Relaxed structures from a DFT study of an O vacancy near the interface of SiO2 on 4H-SiC(1-100)

They can include metastable forms and reference structures, such as a clean host or a free molecule. Learned potentials proposed many of the starting structures, and made any amorphous part.

A periodic cell (C80H4O68Si112, charge +1, net moment 1 μB), relaxed in HSE06:
264
Lattice="12.3112 0 0 0 10.0772 0 -0.1149 0.7693 25.09" pbc="T T T"
Si 7.627 5.164 0.204
Si 4.524 5.285 0.196
C 7.765 7.071 0.212
C 4.606 7.199 0.177
H 3.035 10.039 0.2
Si 1.477 5.301 0.341
C 1.489 7.19 0.255
Si 10.748 5.15 0.382
C 10.743 7.042 0.382
Si 3.026 2.793 1.15
C 6.074 4.583 1.071
Si 3.055 7.77 1.149
Si 6.167 7.776 1.072
Si 6.096 2.698 1.164
Si 12.294 2.655 1.187
C 9.151 4.547 1.158
C 12.3 4.543 1.204
C 3.033 4.686 1.21
Si 9.214 7.762 1.215
Si 12.28 7.767 1.201
C 3.043 9.638 1.223
C 12.235 9.645 1.22
C 6.169 9.66 1.188
C 9.192 9.658 1.21
Si 9.185 2.703 1.257
Si 4.593 0.211 2.045
C 4.55 2.11 2.029
Si 1.499 0.203 2.066
Si 7.665 0.198 2.115
Si 10.723 0.194 2.121
C 1.528 2.096 2.058
C 7.632 2.094 2.095
C 10.743 2.088 2.1
Si 6.11 5.227 2.892
Si 9.179 5.222 2.938
C 3.052 7.149 2.939
C 6.149 7.126 2.873
Si 12.281 5.211 2.972
Si 3.043 5.262 2.97
C 9.208 7.117 2.968
C 12.285 7.111 2.963
Si 1.511 2.718 3.838
Si 4.569 2.721 3.818
C 4.585 4.612 3.826
C 7.642 4.605 3.824
C 10.725 4.602 3.841
Si 7.664 7.747 3.827
Si 1.511 7.759 3.841
Si 4.603 7.764 3.798
C 1.498 9.646 3.845
C 4.594 9.652 3.827
Si 7.65 2.717 3.851
Si 10.74 2.715 3.857
C 1.509 4.608 3.866
Si 10.747 7.743 3.853
C 7.667 9.635 3.871
C 10.735 9.632 3.878
Si 3.046 0.197 4.715
Si 6.123 0.2 4.725
Si 12.278 0.197 4.741
C 3.042 2.093 4.721
C 6.111 2.093 4.713
C 9.198 2.092 4.742
C 12.278 2.095 4.735
Si 9.202 0.195 4.752
Si 1.5 5.241 5.634
Si 4.586 5.242 5.598
Si 7.656 5.241 5.602
Si 10.732 5.24 5.615
C 1.507 7.135 5.627
C 4.595 7.138 5.589
C 7.666 7.132 5.607
C 10.743 7.129 5.629
Si 3.038 2.72 6.487
Si 6.121 2.72 6.476
Si 9.205 2.722 6.511
Si 12.27 2.722 6.503
C 3.049 4.611 6.512
C 6.117 4.607 6.485
C 9.199 4.611 6.506
C 12.262 4.612 6.521
Si 3.055 7.757 6.493
Si 6.131 7.761 6.482
Si 9.204 7.759 6.503
Si 12.276 7.758 6.516
C 3.042 9.646 6.498
C 6.128 9.648 6.499
C 9.209 9.648 6.525
C 12.275 9.646 6.518
C 4.585 2.093 7.346
C 1.491 2.095 7.376
C 7.66 2.098 7.377
C 10.743 2.107 7.424
Si 1.501 10.278 7.388
Si 4.585 10.276 7.365
Si 7.667 10.282 7.385
Si 10.746 10.284 7.412
Si 6.118 5.245 8.245
Si 3.045 5.241 8.29
Si 9.205 5.249 8.28
Si 12.254 5.245 8.3
C 3.057 7.135 8.284
C 6.141 7.136 8.257
C 9.207 7.141 8.285
C 12.268 7.137 8.306
Si 1.479 2.715 9.139
Si 4.586 2.72 9.091
Si 7.661 2.727 9.139
C 7.649 4.615 9.123
Si 4.617 7.752 9.145
C 4.592 9.635 9.136
Si 10.745 2.734 9.21
C 1.484 4.605 9.167
C 4.603 4.61 9.178
C 10.718 4.627 9.242
Si 1.509 7.761 9.164
Si 7.671 7.772 9.155
Si 10.728 7.77 9.195
C 1.494 9.647 9.172
C 7.677 9.657 9.162
C 10.75 9.66 9.196
C 3.046 2.063 9.924
C 6.106 2.091 9.98
Si 3.054 10.244 10.015
Si 6.123 10.279 10.003
C -0.02 2.117 10.13
C 9.185 2.109 10.059
Si -0.029 10.29 10.1
Si 9.212 10.301 10.061
Si 1.474 5.252 10.927
Si 7.651 5.271 10.855
C 1.515 7.143 10.946
C 4.661 7.133 10.933
C 7.678 7.16 10.944
Si 4.622 5.246 10.968
Si 10.715 5.285 11.045
C 10.709 7.177 11.009
Si 3.024 2.712 11.614
Si 6.05 2.686 11.724
Si 9.203 2.713 11.833
C 3.03 4.6 11.754
C 9.106 4.598 11.823
Si 3.106 7.716 11.777
Si -0.03 7.783 11.823
Si 6.17 7.815 11.831
C 3.069 9.587 11.801
C 6.133 9.694 11.778
Si -0.018 2.768 11.942
C 6.183 4.576 11.857
C -0.048 4.666 11.946
Si 9.174 7.853 11.87
C -0.024 9.647 11.902
C 9.213 9.73 11.854
C 4.506 2.106 12.594
C 1.613 2.07 12.675
C 10.731 2.107 12.746
C 7.581 2.163 12.683
Si 1.566 10.237 12.701
Si 4.581 10.291 12.657
Si 7.638 10.361 12.68
Si 10.758 10.308 12.816
O 8.668 4.95 13.205
O 3.302 6.939 13.229
O -0.062 7.117 13.322
Si 3.002 5.354 13.447
Si 7.118 4.461 13.491
O 6.389 7.46 13.465
O 8.97 7.587 13.499
Si 0.1 5.525 13.625
H 10.681 2.495 13.772
O 7.257 2.876 13.95
O 2.129 2.557 13.951
Si 3.767 2.796 14.118
H 4.622 9.846 14.065
O 1.586 5.263 14.199
O 1.729 9.705 14.225
O 7.584 9.742 14.186
O 4.048 4.429 14.327
Si 7.653 8.121 14.308
O 10.805 9.821 14.386
O 11.416 5.112 14.826
O 4.216 2.097 15.477
O 2.786 7.694 15.732
Si 1.762 8.969 15.656
O 7.617 7.827 15.885
Si 11.176 9.375 15.906
O 0.238 8.5 15.961
Si 6.087 5.085 16.289
O 5.131 6.362 16.3
O 11.114 3.054 16.394
Si 11.417 4.643 16.37
O 9.944 8.619 16.617
O 7.622 5.159 16.664
O 2.33 10.052 16.732
O 11.514 0.569 16.824
Si 4.018 7.484 16.768
Si 4.23 2.782 16.932
O 5.551 3.74 16.946
O 4.675 8.966 17.009
O 0.53 4.884 17.131
O 3.035 3.824 17.181
O 10.22 5.371 17.164
Si 8.468 8.308 17.208
Si 11.752 2 17.446
O 0.997 2.374 17.688
Si 3.651 10.08 17.678
Si 8.761 5.423 17.829
O 4.263 1.493 17.901
Si 1.577 3.877 17.872
O 7.752 9.571 17.964
O 3.384 7.014 18.177
O 8.51 6.995 18.205
O 11.077 2.167 18.889
O 8.581 4.271 18.957
O 3.266 9.513 19.136
O 1.804 4.286 19.407
Si 3.369 7.938 19.526
Si 7.98 10.157 19.501
O 9.551 9.752 19.625
O 7.823 1.738 19.766
Si 8.456 3.231 20.243
O 4.809 7.689 20.183
O 2.061 7.577 20.366
O 11.694 8.188 20.356
Si 11.248 2.193 20.498
O 6.972 9.28 20.464
Si 10.648 9.381 20.754
Si 1.184 4.338 20.903
O 11.464 0.68 21.033
O 9.855 2.862 20.961
O 0.151 3.102 21.035
O 0.385 5.748 21.052
Si 0.614 7.354 21.052
Si 6.09 8.04 21.099
O 6.929 6.668 21.275
O 7.76 4.192 21.387
O 2.407 4.145 21.976
O 9.671 8.965 21.96
Si 7.801 5.632 22.177
O 9.238 6.416 22.36
O 5.472 8.351 22.546
O 0.669 7.91 22.552
Si 9.374 7.879 23.086
O 2.936 8.995 23.145
Si 2.728 4.514 23.523
Si 4.471 8.943 23.642
O 7.331 5.444 23.73
Si 1.406 8.802 23.66
O 0.747 10.303 23.704
O 4.078 5.425 23.778
O 4.975 10.501 23.765
O 7.647 0.906 23.894
O 10.487 0.876 23.924
O 1.446 5.427 23.936
O 8.004 8.229 23.927
H 10.682 5.497 24.063
O 10.651 8.106 24.064
Si 11.976 1.043 24.593
Si 6.174 1.125 24.586
Si 9.068 1.214 24.637
O 2.85 3.27 24.596
O -0.097 2.659 24.799
O 5.959 2.731 24.778
O 9.079 2.833 24.847

A periodic cell (C80H4O68Si112, charge -1, net moment 1 μB), relaxed in HSE06:
264
Lattice="12.3112 0 0 0 10.0772 0 -0.1149 0.7693 25.09" pbc="T T T"
Si 7.63 5.161 0.196
Si 4.528 5.28 0.183
C 7.77 7.069 0.203
C 1.492 7.187 0.243
C 4.612 7.195 0.162
H 3.042 10.036 0.188
Si 1.48 5.297 0.333
Si 10.75 5.145 0.376
C 10.747 7.037 0.374
Si 3.03 2.79 1.139
C 9.153 4.544 1.149
C 6.077 4.58 1.061
Si 3.061 7.766 1.139
Si 6.171 7.772 1.065
Si 6.1 2.695 1.157
Si 9.188 2.699 1.25
Si 12.297 2.651 1.179
C 12.302 4.539 1.194
C 3.038 4.683 1.196
Si 9.218 7.758 1.209
Si 12.284 7.763 1.194
C 3.048 9.635 1.21
C 12.238 9.642 1.21
C 6.173 9.657 1.178
C 9.195 9.655 1.2
Si 4.597 0.208 2.039
C 1.532 2.092 2.044
C 4.554 2.107 2.018
Si 1.504 0.199 2.057
Si 7.668 0.194 2.11
Si 10.726 0.19 2.115
C 7.635 2.091 2.086
C 10.745 2.084 2.089
Si 6.114 5.224 2.888
Si 9.18 5.218 2.934
C 3.058 7.146 2.925
C 6.153 7.123 2.861
Si 12.284 5.207 2.966
Si 3.051 5.258 2.961
C 9.21 7.114 2.958
C 12.288 7.108 2.951
Si 1.516 2.715 3.829
Si 4.575 2.718 3.814
Si 7.653 2.715 3.848
C 1.517 4.604 3.845
C 4.59 4.61 3.816
C 7.644 4.603 3.815
C 10.726 4.599 3.829
Si 7.666 7.743 3.825
Si 10.748 7.739 3.849
Si 1.517 7.755 3.833
Si 4.608 7.76 3.794
C 1.503 9.643 3.83
C 4.599 9.649 3.816
Si 10.741 2.712 3.852
C 7.67 9.632 3.86
C 10.736 9.628 3.866
Si 3.05 0.194 4.71
Si 6.126 0.197 4.725
Si 12.281 0.194 4.732
C 3.046 2.09 4.708
C 6.114 2.091 4.706
C 9.199 2.09 4.731
C 12.283 2.091 4.716
Si 9.203 0.192 4.751
Si 1.51 5.237 5.618
Si 4.595 5.238 5.6
Si 7.657 5.236 5.605
Si 10.731 5.236 5.613
C 1.514 7.132 5.608
C 4.601 7.135 5.578
C 7.667 7.129 5.596
C 10.744 7.127 5.617
Si 3.043 2.717 6.482
Si 6.127 2.719 6.482
Si 9.203 2.721 6.513
Si 12.272 2.719 6.493
C 3.054 4.608 6.495
C 6.123 4.606 6.485
C 9.196 4.609 6.5
C 12.275 4.608 6.484
Si -0.031 7.756 6.505
Si 3.06 7.754 6.489
Si 6.135 7.757 6.488
Si 9.204 7.755 6.504
C 3.046 9.643 6.484
C 6.132 9.646 6.49
C 9.209 9.645 6.513
C 12.278 9.643 6.499
C 4.587 2.091 7.336
C 1.493 2.091 7.357
C 7.662 2.1 7.379
C 10.745 2.102 7.404
Si 1.504 10.275 7.38
Si 4.589 10.274 7.365
Si 7.67 10.282 7.392
Si 10.747 10.283 7.404
Si 3.056 5.235 8.286
Si 6.132 5.238 8.272
Si 9.195 5.241 8.299
Si 12.268 5.24 8.263
C -0.036 7.135 8.278
C 3.061 7.131 8.268
C 6.144 7.132 8.251
C 9.205 7.137 8.273
Si 1.48 2.711 9.128
Si 4.594 2.721 9.095
C 1.489 4.601 9.137
Si 4.622 7.747 9.147
C 4.595 9.632 9.123
Si 7.662 2.744 9.165
Si 10.738 2.737 9.201
C 4.6 4.608 9.168
C 7.646 4.629 9.171
C 10.755 4.626 9.169
Si 1.51 7.755 9.15
Si 7.673 7.758 9.172
Si 10.729 7.767 9.178
C 1.496 9.642 9.153
C 7.677 9.65 9.155
C 10.751 9.657 9.173
C 3.044 2.057 9.905
C 6.103 2.094 9.983
Si 3.056 10.239 10.006
Si 6.127 10.289 10.005
C -0.021 2.11 10.104
C 9.189 2.108 10.058
Si -0.032 10.285 10.085
Si 9.213 10.31 10.055
Si 1.474 5.242 10.907
C 1.513 7.135 10.922
C 4.661 7.125 10.923
Si 4.643 5.225 10.987
Si 7.657 5.252 11.013
Si 10.728 5.267 10.979
C 7.68 7.158 10.953
C 10.714 7.168 10.966
Si 3.021 2.704 11.603
Si 6.056 2.721 11.75
C 3.016 4.591 11.729
C 9.209 4.566 11.658
Si 3.107 7.702 11.761
Si -0.041 7.771 11.794
Si 6.173 7.819 11.83
C 3.067 9.574 11.782
C 6.13 9.695 11.762
C 9.218 9.73 11.829
Si -0.028 2.761 11.92
Si 9.193 2.761 11.867
C 6.139 4.574 11.923
C -0.046 4.657 11.904
Si 9.183 7.847 11.857
C -0.029 9.634 11.878
C 1.596 2.05 12.643
C 4.488 2.095 12.584
Si 4.582 10.289 12.641
C 10.736 2.102 12.734
C 7.575 2.165 12.688
Si 1.56 10.22 12.676
Si 7.64 10.367 12.675
Si 10.751 10.309 12.796
O 3.272 6.92 13.209
O 12.216 7.106 13.292
Si 2.961 5.334 13.427
O 6.373 7.505 13.453
O 9.036 7.662 13.484
Si 0.055 5.51 13.589
O 8.27 5.276 13.702
H 10.705 2.487 13.762
Si 6.916 4.495 13.804
O 2.087 2.52 13.932
O 7.19 2.823 13.925
H 4.612 9.827 14.043
Si 3.726 2.765 14.111
O 1.538 5.258 14.167
O 1.725 9.677 14.197
O 7.597 9.719 14.169
O 3.948 4.392 14.326
Si 7.677 8.082 14.284
O 10.829 9.835 14.374
O 11.39 5.089 14.804
O 4.164 2.054 15.464
Si 1.773 8.944 15.632
O 2.785 7.67 15.719
O 7.636 7.818 15.871
O 0.243 8.493 15.947
Si 11.181 9.367 15.887
Si 6.113 4.989 16.024
O 5.119 6.309 16.238
Si 11.374 4.629 16.348
O 11.089 3.033 16.384
O 9.956 8.613 16.605
Si 4.056 7.417 16.717
O 2.336 10.036 16.702
O 11.506 0.549 16.834
O 7.54 5.154 16.779
Si 4.25 2.774 16.908
O 5.526 3.732 16.918
O 4.681 8.925 16.98
O 0.498 4.855 17.111
O 3.005 3.773 17.166
O 10.193 5.348 17.16
Si 8.477 8.285 17.187
Si 11.722 1.988 17.44
Si 3.671 10.055 17.63
O 0.959 2.355 17.717
Si 1.558 3.857 17.844
Si 8.716 5.418 17.818
O 4.276 1.465 17.873
O 7.768 9.565 17.95
O 3.392 6.989 18.147
O 8.549 7.009 18.22
O 11.036 2.156 18.887
O 8.633 4.282 19.002
O 3.275 9.494 19.099
O 1.786 4.287 19.385
Si 3.378 7.92 19.473
Si 7.984 10.152 19.475
O 9.556 9.755 19.625
O 7.829 1.729 19.765
Si 8.466 3.226 20.239
O 4.805 7.678 20.175
O 2.074 7.568 20.343
O 11.705 8.185 20.345
Si 11.237 2.185 20.489
O 6.979 9.272 20.451
Si 10.656 9.377 20.739
Si 1.176 4.333 20.876
O 11.478 0.672 21.027
O 9.848 2.831 20.992
O 0.14 3.101 21.024
Si 0.631 7.352 21.027
O 0.388 5.747 21.051
Si 6.091 8.033 21.073
O 6.93 6.662 21.275
O 7.76 4.172 21.405
O 2.398 4.138 21.963
O 9.688 8.954 21.953
Si 7.801 5.62 22.166
O 9.239 6.406 22.358
O 0.685 7.909 22.532
O 5.479 8.351 22.529
Si 9.38 7.87 23.075
O 2.943 9 23.141
Si 2.725 4.51 23.505
Si 1.411 8.797 23.647
Si 4.48 8.939 23.626
O 7.33 5.445 23.724
O 0.75 10.299 23.695
O 4.077 5.421 23.764
O 4.981 10.498 23.755
O 7.651 0.903 23.886
O 10.49 0.871 23.917
O 1.446 5.424 23.927
O 8.012 8.228 23.919
H 10.685 5.494 24.057
O 10.657 8.097 24.055
Si 11.979 1.038 24.586
Si 6.178 1.121 24.58
Si 9.071 1.21 24.63
O 2.852 3.269 24.582
O -0.095 2.654 24.789
O 5.962 2.727 24.769
O 9.083 2.83 24.839
